formula; symmetry; system; functional; remark; result
elemental ruthenium; -; neutral V_Ru center, 36-atom supercell; r²SCAN; -; mean density of states in a window of roughly ±0.4 eV centred on EF 0.800 states/eV per atom
Al4GeO8; C2/m; (001) surface, 7.6 Å film; r²SCAN; -; "average nearest-neighbor distance 1.778 angstrom; vertical distance between the film's topmost and bottommost nuclei 6.704 angstrom; shortest interatomic contact 1.714 angstrom"
Na3AsSe4; P-42_1c, #114; -; GGA-PBE; -; "elastic stiffness c13 13.29 GPa; elastic stiffness c33 30.16 GPa; elastic stiffness c44 5.55 GPa; VRH Poisson's ratio 0.333; speed of sound (longitudinal, polycrystalline) 2.803 km/s; polycrystalline transverse sound velocity 1.401 km/s"
GeSc2Te4; I-4m2; -; PET-OMAD-S (machine-learned potential); -; atomic volume 28.0 Å³ per atom
TaTi3Ge2Si6; C2, #5; -; GGA-PBE; -; "mean density of states in a window of roughly ±0.4 eV centred on EF 0.298 states/eV per atom; mixing energy relative to Ti2GeSi3 and Ta2GeSi3 in the C2 structure -14.60 meV per atom"
ZnSiO3; C2/m; (100) surface, 17.6 Å film; GGA-PBEsol; -; CBM depth below vacuum 4.84 eV
rutile germanium(IV) oxide; P4_2/mnm, #136; neutral H_i center, Ge-rich case, periodic cell with 24 atoms; DFT-LDA; doubtful: it includes the strain energy of another functional's geometry; defect formation enthalpy ΔHf 0.94 eV
Ge3C5; P-43m; As substituting for Ge, 1 in 24; r²SCAN; -; energy of substitution 1.98 eV